Computed values

## PtSi (platinum silicide) (space group Pnma, no. 62), free-standing wire, 0.57 nm across and running along [010],, 6 atoms per unit cell, composition Pt3Si3
RPBE on rescaled r2SCAN geometries results
remark: run without spin, though it may be magnetic
Fermi-level DOS per atom: 0.931 states/(eV atom)

## CoSi2 (cobalt disilicide) (space group Fm-3m, no. 225), free-standing wire, 0.62 nm across and running along [110],, 9 atoms per unit cell, composition Co3Si6
r2SCAN results
remark: magnetic here, unlike the bulk, perhaps spuriously; functionals differ widely on its moments; another spin state competes
Fermi-level DOS per atom: 0.411 states/(eV atom)

## Pt (platinum) (space group Fm-3m, no. 225), substrate-free layer, 2.94 nm thick, parallel to the (111) plane, thickness of 13 atomic planes
PBEsol results
Fermi-level DOS per atom: 2.13 states/(eV atom)

## IrAl (space group Pm-3m), randomly placed Ir atoms on Al sites, 11.8 per 100 lattice sites, or 24% of the Al sites
PBEsol results
remark: a cell changed shape, which a film might not allow
Fermi-level DOS per atom: 0.47 states/(eV atom)

## Mo (molybdenum) (space group Im-3m, no. 229), free-standing wire, 1.01 nm across and running along [100],, 16 atoms in one repeat length
r2SCAN results
Fermi-level DOS per atom: 1.13 states/(eV atom)

## WSi2 (tungsten disilicide) (space group I4/mmm, no. 139), randomly distributed P_Si substitutional defects, concentration 9% on the silicon sublattice, 5.8 per 100 sites overall
LDA on PBEsol geometries results
Fermi-level DOS per atom: 0.18 states/(eV atom)

## RhAl (rhodium aluminide) (space group Pm-3m, no. 221), random vacancies on the Rh sublattice, concentration 12% on the rhodium sublattice, 6.1 per 100 sites overall
PBEsol results
Fermi-level DOS per atom: 0.24 states/(eV atom)

## HfN (hafnium nitride) (space group Fm-3m, no. 225), randomly distributed B_N substitutional defects, concentration 24% on the nitrogen sublattice, 12.0 per 100 sites overall
r2SCAN on PBEsol geometries results
Fermi-level DOS per atom: 0.23 states/(eV atom)

## Ru (ruthenium) (space group P63/mmc, no. 194), free-standing wire, 0.99 nm across and running along [0001],, 24 atoms in one repeat length
RPBE on rescaled r2SCAN geometries results
remark: functionals differ widely on its moments
Fermi-level DOS per atom: 1.79 states/(eV atom)

## RuAl (ruthenium aluminide) (space group Pm-3m, no. 221), free-standing wire, 0.95 nm across and running along [100],, 16 atoms per unit cell, composition Al8Ru8
PBEsol on rescaled r2SCAN geometries results
remark: functionals differ widely on its moments
Fermi-level DOS per atom: 1.20 states/(eV atom)

## Mo3Si (trimolybdenum silicide) (space group Pm-3n, no. 223), free-standing wire, 0.55 nm across and running along [100],, 8 atoms per unit cell, composition Mo6Si2
r2SCAN results
remark: magnetic here, unlike the bulk, perhaps spuriously
Fermi-level DOS per atom: 0.458 states/(eV atom)

## Ta (tantalum) (space group Im-3m, no. 229), substrate-free layer, 1.16 nm thick, parallel to the (100) plane, thickness of 7 atomic planes
r2SCAN results
Fermi-level DOS per atom: 1.01 states/(eV atom)

## Al3Sc (space group Pm-3m), free-standing 1.3 nm diameter [100] nanowire, 32 atoms per repeat, as Al24Sc8
RPBE on rescaled r2SCAN geometries results
Fermi-level DOS per atom: 0.325 states/(eV atom)

## Ir (iridium) (space group Fm-3m, no. 225), substrate-free layer, 2.22 nm thick, parallel to the (111) plane, thickness of 10 atomic planes
PBEsol + non-self-consistent spin-orbit coupling on rescaled r2SCAN geometries results
Fermi-level DOS per atom: 1.04 states/(eV atom)

## TiC (titanium carbide) (space group Fm-3m, no. 225), randomly distributed N_C substitutional defects, concentration 12% on the carbon sublattice, 5.8 per 100 sites overall
r2SCAN on PBEsol geometries results
Fermi-level DOS per atom: 0.17 states/(eV atom)

## NiSi2 (nickel disilicide) (space group Fm-3m, no. 225), randomly distributed Ni_Si substitutional defects, concentration 9% on the silicon sublattice, 5.8 per 100 sites overall
r2SCAN on PBEsol geometries results
Fermi-level DOS per atom: 0.26 states/(eV atom)

## YAl (space group Cmcm, no. 63), randomly distributed Y_Al substitutional defects, concentration 12% on the aluminum sublattice, 6.2 per 100 sites overall
PBEsol results
remark: even the perfect host changes shape in PBEsol, so it may not keep this structure; a cell changed shape, which a film might not allow
Fermi-level DOS per atom: 1.1 states/(eV atom)

## NiAl (nickel monoaluminide) (space group Pm-3m, no. 221), free-standing wire, 0.42 nm across and running along [111],, 6 atoms per unit cell, composition Al3Ni3
PBEsol on rescaled r2SCAN geometries results
Fermi-level DOS per atom: 0.744 states/(eV atom)

## PtAl (space group P213), free-standing 1.22 nm thick (100) film, 10 atomic layers, both faces Al/Pt-terminated and cut 0.92 Å above the next Al/Pt layer
PBEsol + non-self-consistent spin-orbit coupling on rescaled r2SCAN geometries results
Fermi-level DOS per atom: 0.238 states/(eV atom)

## W (tungsten) (space group Im-3m, no. 229), substrate-free layer, 1.11 nm thick, parallel to the (100) plane, thickness of 7 atomic planes
r2SCAN results
remark: the relaxation wasn't fully converged; magnetic here, unlike the bulk, perhaps spuriously; functionals differ widely on its moments
Fermi-level DOS per atom: 0.773 states/(eV atom)

## Rh (rhodium) (space group Fm-3m, no. 225), randomly distributed Si_Rh substitutional defects, concentration of 12.0 per 100 host sites
PBEsol results
Fermi-level DOS per atom: 1.1 states/(eV atom)

## CoAl (cobalt aluminide) (space group Pm-3m, no. 221), substrate-free layer, 1.4 nm thick, parallel to the (110) plane, thickness of 7 atomic planes
PBEsol results
Fermi-level DOS per atom: 0.437 states/(eV atom)

## Au (gold) (space group Fm-3m, no. 225), free-standing wire, 0.99 nm across and running along [111],, 31 atoms in one repeat length
PBEsol on rescaled r2SCAN geometries results
Fermi-level DOS per atom: 0.415 states/(eV atom)

## TiSi2 (titanium disilicide) (space group Fddd, no. 70), C atoms randomly occupying interstitial sites, concentration of 6.2 per 100 host sites
LDA on PBEsol geometries results
remark: a cell changed shape, which a film might not allow
Fermi-level DOS per atom: 0.30 states/(eV atom)